DFT results

| crystal | symmetry | case | theory | remark | result |
|---|---|---|---|---|---|
| LiScTe2 | P-3m1 | - | MACE-MPA-0 (machine-learned potential) | without LO-TO splitting | highest-frequency Γ mode without LO–TO splitting 287 cm^-1 |
| RbMgAgTe2 | I-4m2 | +1% uniaxial strain along [001] | PBEsol | - | static relative permittivity 11.6 |
| ordered MgMnSi0.75Ge0.25 | I4mm | +1.5% uniaxial strain along [110] | PBEsol | not the ground state | DOS within ~0.4 eV of EF 0.552 states/eV per atom; spin polarization near the Fermi level -11.87 %; maximum spin magnetic moment on a single atom 1.803 μB; E(ε) − E(0) 1.126 meV per atom; tension-positive uniaxial stress 1.625 GPa |
| CdHfO3 | R-3 | +2.4% biaxial strain in the (10-10) plane | r²SCAN | - | average volume per atom 13.5 Å^3/atom |
| TaTi5C3N3 | P4mm | - | r²SCAN | - | enthalpy of formation -1.45 eV per atom |
| half-Heusler ZrCoBi | - | - | r²SCAN | - | enthalpy of formation -0.43 eV per atom |
| Gd2YAg2Al | I4mm | - | optB86b-vdW+U | - | DOS within ~0.4 eV of EF 0.736 states/eV per atom; spin polarization near the Fermi level 19.63 %; maximum spin magnetic moment on a single atom 6.991 μB |
| Zr2CAs | P63/mmc | on the lattice of Ti2CAs | BEEF-vdW | - | DOS within ~0.2 eV of EF 0.508 states/eV per atom |
| Mg2CuInSe4 | Cm | - | SG4 | - | enthalpy of formation -0.73 eV per atom |
| ordered HgS0.8Te0.2 | I-4m2 | - | PBEsol | - | enthalpy of formation -0.17 eV per atom |
| K2MoOF5 | I4mm | - | r²SCAN | without LO-TO splitting | highest-frequency Γ mode without LO–TO splitting 964 cm^-1 |
| LaInF6 | Fm-3m | +2% biaxial strain in the (001) plane, other dimensions held | r²SCAN | - | static relative permittivity 6.1 |